DFT results

InCl3 on hydroxylated monoclinic ZrO2(-111) with 4.5 bridging OH per nm², associative (non-dissociative) adsorption at 0.75 nm⁻² by r2SCAN+rVV10 (remark: a bond of the surface opens) => shortest adsorbate–surface Cl–Zr distance 2.76 angstrom, shortest adsorbate–surface In–O distance 2.10 angstrom, length of the shortest O-H···Cl H-bond, measured from the surface H atom to the acceptor 2.44 angstrom, largest In-Cl bond length change upon adsorption 0.194 angstrom